{"compound": "Cs2HNiO5P", "space_group": "#11", "method": "r2SCAN", "volume [Å³ per atom]": 17.1}